{"compound": "AgZnGaTe3", "space_group": "P-4", "method": "DD-r2SCANH with spin-orbit coupling", "calculated band gap [eV]": 1.1}
{"compound": "GePN3", "space_group": "Cc", "method": "hybrid DFT (HSE06)", "calculated band gap [eV]": 5.3}
{"compound": "Ga2AlAs3", "space_group": "I-4m2", "method": "hybrid DFT (HSE06)", "calculated band gap [eV]": 1.8}
{"compound": "Zn2SiTe4", "space_group": "I-42m", "method": "HSEsol", "calculated band gap [eV]": 2.0}